We ran r2SCAN+rVV10 on the CsCo$_{2}$P$_{2}$(001) surface (I4/mmm) (spin polarization neglected) and found that its work function is 1.7 eV.